Calculated properties

TaMoO4 [I41md], temperature: 300 by Boltzmann equation in r2SCAN+U (remark: without scattering by spins) -> mean lattice thermal conductivity in r2SCAN+U at 300 K 15.82 W/(m K), lattice thermal conductivity in its worst direction at 300 K by the Boltzmann equation in r2SCAN+U 14.33 W/(m K), ratio of the best direction's lattice thermal conductivity to the worst's at 300 K by the Boltzmann equation in r2SCAN+U 1.31
Mo6ScGd7O30 [#148], temperature: 300 by Boltzmann equation in r2SCAN+U (remark: without scattering by spins) -> mean lattice thermal conductivity in r2SCAN+U at 300 K 1.50 W/(m K), lattice thermal conductivity in its worst direction at 300 K by the Boltzmann equation in r2SCAN+U 1.48 W/(m K), ratio of the best direction's lattice thermal conductivity to the worst's at 300 K by the Boltzmann equation in r2SCAN+U 1.04
VMg2O3 [#164], temperature: 300 by Boltzmann equation in r2SCAN+U (remark: without scattering by spins) -> mean lattice thermal conductivity in r2SCAN+U at 300 K 29.5 W/(m K), lattice thermal conductivity in its worst direction at 300 K by the Boltzmann equation in r2SCAN+U 24.67 W/(m K), ratio of the best direction's lattice thermal conductivity to the worst's at 300 K by the Boltzmann equation in r2SCAN+U 1.30
nickel(II) dichromate [#2], temperature: 300 by Boltzmann equation in r2SCAN+U (remark: without scattering by spins) -> mean lattice thermal conductivity in r2SCAN+U at 300 K 1.75 W/(m K), lattice thermal conductivity in its worst direction at 300 K by the Boltzmann equation in r2SCAN+U 1.39 W/(m K), ratio of the best direction's lattice thermal conductivity to the worst's at 300 K by the Boltzmann equation in r2SCAN+U 1.43
Co3Mn7O11 [P21], temperature: 300 by Boltzmann equation in r2SCAN+U (remark: without scattering by spins) -> mean lattice thermal conductivity in r2SCAN+U at 300 K 3.26 W/(m K), lattice thermal conductivity in its worst direction at 300 K by the Boltzmann equation in r2SCAN+U 2.76 W/(m K), ratio of the best direction's lattice thermal conductivity to the worst's at 300 K by the Boltzmann equation in r2SCAN+U 1.52
ScCm7Mo6O30 [R-3], temperature: 300 by Boltzmann equation in r2SCAN+U (remark: without scattering by spins) -> mean lattice thermal conductivity in r2SCAN+U at 300 K 1.36 W/(m K), lattice thermal conductivity in its worst direction at 300 K by the Boltzmann equation in r2SCAN+U 1.30 W/(m K), ratio of the best direction's lattice thermal conductivity to the worst's at 300 K by the Boltzmann equation in r2SCAN+U 1.12
NiSiB2O6 [#148], temperature: 300 by Boltzmann equation in r2SCAN+U (remark: without scattering by spins) -> mean lattice thermal conductivity in r2SCAN+U at 300 K 22.9 W/(m K), lattice thermal conductivity in its worst direction at 300 K by the Boltzmann equation in r2SCAN+U 18.58 W/(m K), ratio of the best direction's lattice thermal conductivity to the worst's at 300 K by the Boltzmann equation in r2SCAN+U 1.35
Mn5Ca2Ba7O20 [#5], temperature: 300 by Boltzmann equation in r2SCAN+U (remark: without scattering by spins) -> mean lattice thermal conductivity in r2SCAN+U at 300 K 0.81 W/(m K), lattice thermal conductivity in its worst direction at 300 K by the Boltzmann equation in r2SCAN+U 0.65 W/(m K), ratio of the best direction's lattice thermal conductivity to the worst's at 300 K by the Boltzmann equation in r2SCAN+U 1.40
spinel ZnFe2O4 [Fd-3m], temperature: 300 by Boltzmann equation in r2SCAN+U (remark: without scattering by spins) -> mean lattice thermal conductivity in r2SCAN+U at 300 K 19.9 W/(m K), lattice thermal conductivity in its worst direction at 300 K by the Boltzmann equation in r2SCAN+U 19.85 W/(m K), ratio of the best direction's lattice thermal conductivity to the worst's at 300 K by the Boltzmann equation in r2SCAN+U 1.00 [observed: thermal conductivity 6.28 W/(m K) (spinel, 298 K, approximate)]
VMg4O5 [#166], temperature: 300 by Boltzmann equation in r2SCAN+U (remark: without scattering by spins) -> mean lattice thermal conductivity in r2SCAN+U at 300 K 26.1 W/(m K), lattice thermal conductivity in its worst direction at 300 K by the Boltzmann equation in r2SCAN+U 17.21 W/(m K), ratio of the best direction's lattice thermal conductivity to the worst's at 300 K by the Boltzmann equation in r2SCAN+U 1.77
WMoB2O6 [#148], temperature: 300 by Boltzmann equation in r2SCAN+U (remark: without scattering by spins) -> mean lattice thermal conductivity in r2SCAN+U at 300 K 29.7 W/(m K), lattice thermal conductivity in its worst direction at 300 K by the Boltzmann equation in r2SCAN+U 25.37 W/(m K), ratio of the best direction's lattice thermal conductivity to the worst's at 300 K by the Boltzmann equation in r2SCAN+U 1.26